rhombohedral MgIn₃Sb₃Te in R3m / G₀W₀@r2SCAN (with r2SCAN's spin-orbit coupling added) / computed spin-orbit-corrected G0W0 minimum direct gap 0.78 eV / computed ΔE_g (direct minus fundamental, SOC-corrected G0W0) 0.00 eV